Calculated properties

Task: estimate the HSE06 (relaxed in HSE06) result for hydrogen-occupied oxygen vacancy (one H) in a-In-Ga-Zn-O, metal atomic ratio In:Ga:Zn = 1:3:2 (Fermi level at E_c, μ referenced to ½E[O2] and ½E[H2]) (remark: a learned potential made the glass; not checked against measurements).
Answer: σ(E_f) over sites, q = +1 0.47 eV

Task: estimate the DD-PBE0 result for V_O in a-In-Ga-Zn-O (In:Ga:Zn = 5:1:6) (E_F = E_CBM, μ = ½E(O2)) (remark: a learned potential made the glass; not checked against measurements).
Answer: σ(E_f) over sites, q = +2 0.62 eV

Task: estimate the r²SCAN result for F_O in a-InGaZnO4 (Fermi level at E_c, μ referenced to ½E[F2] and ½E[O2]) (remark: a learned potential made the glass; not checked against measurements; some sites trap no further electrons; some of its traps are shallow in r2SCAN, and may ionise in a larger cell).
Answer: σ(E_f) over sites, q = -1 0.67 eV

Q: What does HSE06 (relaxed in HSE06) give for an O vacancy holding one H in amorphous Ga-Zn oxide (Ga:Zn = 1:5) (Fermi level at E_c, μ referenced to ½E[O2] and ½E[H2]) (remark: a learned potential made the glass; not checked against measurements; some of its traps are shallow in r2SCAN, and may ionise in a larger cell)?
A: The σ(E_f) over sites, q = -1 is 0.30 eV.

Q: What does r²SCAN give for F at an interstitial site in amorphous In-Ga-Zn oxide (In:Ga:Zn = 2:1:2 at. ratio) (E_F = E_CBM, μ = ½E(F2)) (remark: a learned potential made the glass; not checked against measurements)?
A: The σ(E_f) over sites, q = -1 is 0.20 eV.

Q: What does HISS give for an O vacancy holding two H in amorphous In-Ga-Zn oxide (In:Ga:Zn = 1:1:2) (Fermi level at the conduction band minimum, against ½O2 and ½H2) (remark: a learned potential made the glass; not checked against measurements)?
A: The σ(E_f) over sites, q = +2 is 0.23 eV and the σ(E_f) over sites, q = 0 is 0.37 eV.

Q: What does HISS give for V_O in a-In-Ga-Zn-O (In:Ga:Zn = 3:1:2) (E_F = E_CBM, μ = ½E(O2)) (remark: a learned potential made the glass; not checked against measurements)?
A: The σ(E_f) over sites, q = +2 is 0.65 eV.

Task: estimate the HSE06 (relaxed in HSE06) result for hydrogen-occupied oxygen vacancy (one H) in a-In-Ga-Zn-O, metal atomic ratio In:Ga:Zn = 4:2:3 (Fermi level at E_c, μ referenced to ½E[O2] and ½E[H2]) (remark: a learned potential made the glass; not checked against measurements; some of its traps are shallow in r2SCAN, and may ionise in a larger cell).
Answer: σ(E_f) over sites, q = -1 0.47 eV

Task: estimate the HSE result for interstitial Cl in amorphous In-Zn-O with an In/Zn atomic ratio of 5/1 (E_F = E_CBM, μ = ½E(Cl2)) (remark: a learned potential made the glass; not checked against measurements).
Answer: σ(E_f) over sites, q = -1 0.49 eV

Task: estimate the HSE result for a doubly H-occupied O vacancy in amorphous indium gallium zinc oxide (In:Ga:Zn = 2:1:3) (Fermi level at E_c, μ referenced to ½E[O2] and ½E[H2]) (remark: a learned potential made the glass; not checked against measurements).
Answer: σ(E_f) over sites, q = +2 0.55 eV and σ(E_f) over sites, q = 0 0.49 eV

Q: What does r²SCAN give for V_O in a-In-Ga-Zn-O (In:Ga:Zn = 2:3:1) (E_F = E_CBM, μ = ½E(O2)) (remark: a learned potential made the glass; not checked against measurements; some of its traps are shallow in r2SCAN, and may ionise in a larger cell)?
A: The σ(E_f) over sites, q = 0 is 0.45 eV.

Task: estimate the HSE result for an O vacancy holding two H in amorphous In-Zn oxide (In:Zn = 1:3) (Fermi level at E_c, μ referenced to ½E[O2] and ½E[H2]) (remark: a learned potential made the glass; not checked against measurements).
Answer: σ(E_f) over sites, q = +2 0.40 eV and σ(E_f) over sites, q = 0 0.29 eV

Task: estimate the HISS result for interstitial O in amorphous In-Ga-Zn oxide (In:Ga:Zn = 3:1:1) (Fermi level at the conduction band minimum, against ½O2) (remark: a learned potential made the glass; not checked against measurements, and a related check on crystals missed).
Answer: σ(E_f) over sites, q = 0 0.22 eV and σ(E_f) over sites, q = -2 0.46 eV

Task: estimate the HISS result for one N atom replacing one O atom in amorphous In-Ga-Zn oxide (In:Ga:Zn atomic ratio 5:1:3) (Fermi level at E_c, μ referenced to ½E[N2] and ½E[O2]) (remark: a learned potential made the glass; not checked against measurements, and a related check on crystals missed).
Answer: σ(E_f) over sites, q = +1 0.47 eV and σ(E_f) over sites, q = -1 0.44 eV

Task: estimate the r²SCAN result for H at an interstitial site in amorphous In-Ga-Zn oxide (In:Ga:Zn = 1:3:6 at. ratio) (E_F = E_CBM, μ = ½E(H2)) (remark: a learned potential made the glass; not checked against measurements; some of its traps are shallow in r2SCAN, and may ionise in a larger cell).
Answer: σ(E_f) over sites, q = -1 0.39 eV

Task: estimate the r²SCAN result for oxygen vacancy in amorphous In–Zn–O (In:Zn = 1:2) (E_F = E_CBM, μ = ½E(O2)) (remark: a learned potential made the glass; not checked against measurements; some of its traps are shallow in r2SCAN, and may ionise in a larger cell).
Answer: σ(E_f) over sites, q = 0 0.33 eV

Task: estimate the HISS result for nitrogen incorporated in place of oxygen in an amorphous In-Ga-O network (In-to-Ga ratio of 1 to 2) (Fermi level at E_c, μ referenced to ½E[N2] and ½E[O2]) (remark: a learned potential made the glass; not checked against measurements, and a related check on crystals missed; a single hole may be bound too weakly).
Answer: σ(E_f) over sites, q = 0 0.38 eV

Task: estimate the HISS result for a doubly H-occupied O vacancy in amorphous indium gallium zinc oxide (In:Ga:Zn = 1:2:1) (Fermi level at E_c, μ referenced to ½E[O2] and ½E[H2]) (remark: a learned potential made the glass; not checked against measurements).
Answer: σ(E_f) over sites, q = +2 0.31 eV and σ(E_f) over sites, q = 0 0.32 eV